crystal  symmetry  functional  result
CuAu-ordered copper indium sulfide  P-4m2, tetragonal  r2SCAN  second-order elastic constant C11 124 GPa; second-order elastic constant C12 38.3 GPa; second-order elastic constant C13 62.4 GPa; second-order elastic constant C33 94.5 GPa; second-order elastic constant C44 36.7 GPa; second-order elastic constant C66 15.2 GPa
monoclinic Sr3Au4Bi2  C2/m, monoclinic  r²SCAN+rVV10  second-order elastic constant C44 23.9 GPa; second-order elastic constant C55 30.7 GPa; second-order elastic constant C66 21.6 GPa; second-order elastic constant C15 -13.4 GPa; second-order elastic constant C25 -24.1 GPa; second-order elastic constant C35 -13.4 GPa
trigonal InSb2Se3  P-3m1, trigonal  r²SCAN+rVV10  second-order elastic constant C11 77.3 GPa; second-order elastic constant C12 43.4 GPa; second-order elastic constant C13 21.6 GPa; second-order elastic constant C33 25.5 GPa; second-order elastic constant C44 8.0 GPa; second-order elastic constant C14 -3.2 GPa
ZrPdSn  F-43m  r2SCAN  second-order elastic constant C11 199 GPa; second-order elastic constant C12 94.3 GPa; second-order elastic constant C44 69.2 GPa
orthorhombic Hf3TiC4  Cmmm, orthorhombic  r2SCAN  second-order elastic constant C44 186 GPa; second-order elastic constant C55 198 GPa; second-order elastic constant C66 186 GPa
tetragonal PdAgSn4  P4/mmm, tetragonal  r2SCAN  second-order elastic constant C11 90.2 GPa; second-order elastic constant C12 69.0 GPa; second-order elastic constant C13 62.6 GPa; second-order elastic constant C33 90.3 GPa; second-order elastic constant C44 9.6 GPa; second-order elastic constant C66 15.7 GPa
orthorhombic Ca5MgPd6  Immm, orthorhombic  r2SCAN  second-order elastic constant C11 101 GPa; second-order elastic constant C12 53.1 GPa; second-order elastic constant C13 42.0 GPa; second-order elastic constant C22 91.7 GPa; second-order elastic constant C23 52.3 GPa; second-order elastic constant C33 96.9 GPa
tetragonal Y2NiIr3Ga4  P-4m2, tetragonal  r2SCAN  second-order elastic constant C11 178 GPa; second-order elastic constant C12 117 GPa; second-order elastic constant C13 138 GPa; second-order elastic constant C33 202 GPa; second-order elastic constant C44 39.2 GPa; second-order elastic constant C66 46.5 GPa
Ba3Ni2Sb4  C2/m  r²SCAN+rVV10  second-order elastic constant C11 69.0 GPa; second-order elastic constant C12 19.4 GPa; second-order elastic constant C13 19.2 GPa; second-order elastic constant C22 78.6 GPa; second-order elastic constant C23 29.1 GPa; second-order elastic constant C33 58.4 GPa
triclinic KMn2O4  P-1, triclinic  r²SCAN+U  second-order elastic constant C44 20.5 GPa; second-order elastic constant C55 24.6 GPa; second-order elastic constant C66 84.2 GPa; second-order elastic constant C14 3.0 GPa; second-order elastic constant C15 3.8 GPa; second-order elastic constant C16 13.0 GPa
triclinic Ho2(C2O4)(HPO3)2·4H2O  P-1, triclinic  r2SCAN  second-order elastic constant C11 124 GPa; second-order elastic constant C12 29.0 GPa; second-order elastic constant C13 28.9 GPa; second-order elastic constant C22 130 GPa; second-order elastic constant C23 32.9 GPa; second-order elastic constant C33 79.4 GPa
tetragonal TiNbIn2  P4/mmm, tetragonal  r2SCAN  second-order elastic constant C11 138 GPa; second-order elastic constant C12 88.2 GPa; second-order elastic constant C13 88.3 GPa; second-order elastic constant C33 175 GPa; second-order elastic constant C44 86.9 GPa; second-order elastic constant C66 92.4 GPa
monoclinic Ag3CuF7  Cm, monoclinic  r2SCAN  second-order elastic constant C44 15.3 GPa; second-order elastic constant C55 22.3 GPa; second-order elastic constant C66 14.4 GPa; second-order elastic constant C15 -1.6 GPa; second-order elastic constant C25 -16.2 GPa; second-order elastic constant C35 -16.4 GPa
triclinic MgGa2Te2Se2  P1, triclinic  r²SCAN+rVV10  second-order elastic constant C24 -6.8 GPa; second-order elastic constant C25 2.0 GPa; second-order elastic constant C26 1.2 GPa; second-order elastic constant C34 -5.7 GPa; second-order elastic constant C35 0.0 GPa; second-order elastic constant C36 -0.3 GPa
cubic Mg3Mo2Al18  Fd-3m, cubic  r2SCAN  second-order elastic constant C11 174 GPa; second-order elastic constant C12 60.3 GPa; second-order elastic constant C44 69.2 GPa
orthorhombic Ba2RhZn3  Fmmm, orthorhombic  r2SCAN  second-order elastic constant C11 57.9 GPa; second-order elastic constant C12 24.8 GPa; second-order elastic constant C13 38.6 GPa; second-order elastic constant C22 43.9 GPa; second-order elastic constant C23 28.5 GPa; second-order elastic constant C33 56.6 GPa
monoclinic Pd2Au3In2  C2/m, monoclinic  r2SCAN  second-order elastic constant C46 -2.1 GPa
orthorhombic Ti3Cu4Ga4  Immm, orthorhombic  r2SCAN  second-order elastic constant C44 77.1 GPa; second-order elastic constant C55 81.1 GPa; second-order elastic constant C66 82.2 GPa
orthorhombic Sc4SiSe2  Cmcm, orthorhombic  r2SCAN  second-order elastic constant C11 141 GPa; second-order elastic constant C12 58.2 GPa; second-order elastic constant C13 52.8 GPa; second-order elastic constant C22 118 GPa; second-order elastic constant C23 67.4 GPa; second-order elastic constant C33 135 GPa
Sr3Zn2Al7  R-3m  r2SCAN  second-order elastic constant C11 112 GPa; second-order elastic constant C12 24.8 GPa; second-order elastic constant C13 34.8 GPa; second-order elastic constant C33 114 GPa; second-order elastic constant C44 50.4 GPa; second-order elastic constant C14 -3.0 GPa
tetragonal Nb4Mo3Cr  P4/mmm, tetragonal  r2SCAN  second-order elastic constant C11 355 GPa; second-order elastic constant C12 115 GPa; second-order elastic constant C13 124 GPa; second-order elastic constant C33 353 GPa; second-order elastic constant C44 47.2 GPa; second-order elastic constant C66 53.6 GPa
Sr2IrCuAl4  Amm2  r2SCAN  second-order elastic constant C11 123 GPa; second-order elastic constant C12 44.6 GPa; second-order elastic constant C13 31.2 GPa; second-order elastic constant C22 143 GPa; second-order elastic constant C23 23.1 GPa; second-order elastic constant C33 84.6 GPa
Sr2PbGe2  Cmmm  r2SCAN  second-order elastic constant C11 87.4 GPa; second-order elastic constant C12 22.9 GPa; second-order elastic constant C13 24.4 GPa; second-order elastic constant C22 84.1 GPa; second-order elastic constant C23 14.5 GPa; second-order elastic constant C33 79.0 GPa
trigonal Rb2TcF6  P-3m1, trigonal  r2SCAN  second-order elastic constant C11 55.1 GPa; second-order elastic constant C12 21.2 GPa; second-order elastic constant C13 18.8 GPa; second-order elastic constant C33 42.2 GPa; second-order elastic constant C44 15.0 GPa; second-order elastic constant C14 -2.8 GPa
tetragonal PtAgIn4  P4/mmm, tetragonal  r2SCAN  second-order elastic constant C11 115 GPa; second-order elastic constant C12 56.0 GPa; second-order elastic constant C13 62.8 GPa; second-order elastic constant C33 101 GPa; second-order elastic constant C44 30.0 GPa; second-order elastic constant C66 23.8 GPa
hexagonal V5Ge3B  P63/mcm, hexagonal  r2SCAN  second-order elastic constant C11 287 GPa; second-order elastic constant C12 45.0 GPa; second-order elastic constant C13 62.6 GPa; second-order elastic constant C33 324 GPa; second-order elastic constant C44 138 GPa
cubic SrPt4In  F-43m, cubic  r2SCAN  second-order elastic constant C11 197 GPa; second-order elastic constant C12 122 GPa; second-order elastic constant C44 52.3 GPa
RbNa2AsS4  I-42m  r²SCAN+rVV10  second-order elastic constant C11 54.8 GPa; second-order elastic constant C12 20.1 GPa; second-order elastic constant C13 15.0 GPa; second-order elastic constant C33 30.5 GPa; second-order elastic constant C44 9.6 GPa; second-order elastic constant C66 4.7 GPa
triclinic K2MgCr2O8·2H2O  P-1, triclinic  r2SCAN  second-order elastic constant C45 1.8 GPa; second-order elastic constant C46 1.5 GPa; second-order elastic constant C56 4.6 GPa
SrMgAgSn2  I-4m2  r2SCAN  second-order elastic constant C11 82.5 GPa; second-order elastic constant C12 27.9 GPa; second-order elastic constant C13 31.1 GPa; second-order elastic constant C33 97.3 GPa; second-order elastic constant C44 28.3 GPa; second-order elastic constant C66 19.8 GPa
monoclinic ZnTiV(PO4)3  Cc, monoclinic  r²SCAN+U  second-order elastic constant C46 3.0 GPa
orthorhombic Y4Ir13Si9  Pmmn, orthorhombic  r2SCAN  second-order elastic constant C11 338 GPa; second-order elastic constant C12 157 GPa; second-order elastic constant C13 161 GPa; second-order elastic constant C22 355 GPa; second-order elastic constant C23 166 GPa; second-order elastic constant C33 360 GPa